1. Si vacancy with added 4 H near the interface of amorphous SiO₂ on amorphous InGaZnO₄, within non-crystalline SiO₂, 1.8 Å from interface no. 1: hybrid DFT (HSE06) (remark: one site in one model; includes a wider rearrangement of the stack; this method missed its lab check) E_t − E_v (+2/+1), a-InGaZnO₄ 0.69 eV